formula, space group, system, theory, remark, result, expt.
trigonal Ge2Sb2Te5, -, "ε_[1-100] = -1%, uniaxial", rev-vdW-DF2, -, mean transverse strain 0.308 %, -
orthorhombic Nb2S5, Pbam, -, DFT (PBEsol), -, lowest optical phonon at the zone centre (negative if imaginary) -38.85 cm⁻¹, -
AgCoO2, R-3m, on the lattice of NaCoO2, revPBE, -, elastic constant C44 21.02 GPa; Poisson's ratio (Hill average) 0.422, -
rhombohedral Bi2FeAlO6, R3, "ε_[1-100] = +2.4%, uniaxial", RPBE, not the ground state, magnetic moment 0.5 μB per atom, -
PbHgTe2, P3m1, -, SevenNet-l3i5 (machine-learned potential), -, lowest optical phonon at the zone centre (negative if imaginary) 12.96 cm⁻¹, -
tetragonal In2PSb, P-4m2, "[100], [001] shear strain component = +3.6%", PBE+D3(BJ), doubtful: the gap is so narrow that the bands may be crossed or inverted, calculated smallest direct gap 0.043 eV, -
polar orthorhombic ZrO2, -, -, DFT (PBE), -, formation energy -3.4 eV per atom, "ZrO2 (phase not stated): formation enthalpy -1097 kJ/mol, or -3.79 eV/atom (298 K)"
Cd3ZnSe4, P21, +1% uniaxial strain along [001], r2SCAN meta-GGA, -, "hole mass (harmonic mean over directions) 0.280 m_e; energy relative to the unstrained cell 0.350 meV/atom; uniaxial stress, positive in tension 0.485 GPa", -